* Sc$_6$Zn$_2$CN (Fm$\bar{3}$m, cubic): r²SCAN theoretical E$_g$ 0.0 eV
* C$_{13}$H$_{17}$N$_3$OS (P$\bar{1}$, triclinic): r²SCAN+rVV10 shifted to the HSE06 gap lowest photon energy with direct absorption coefficient α$_{dir}$ ≥ 1 μm⁻¹ 4.38 eV, theoretical absorption onset energy minus bandgap 0.18 eV, lowest photon energy with direct absorption coefficient α$_{dir}$ ≥ 10 μm⁻¹ 4.42 eV, α$_{dir}$(589 nm) 0.00 per μm, ideal solar cell efficiency for a 0.5 μm thick absorber with direct absorption only 0.0 %